At the r²SCAN level, S at the Σ9 (221)[1-10] symmetric tilt grain boundary in bcc Mo (substituting for Mo, 3.36 solute atoms per nm²) shows a nearest-neighbor S-Mo distance (shortest) of 2.35 Å, a net atomic charge of the S solute from Bader analysis of -1.22 e and a normal expansion relative to the clean grain boundary of -0.18 Å.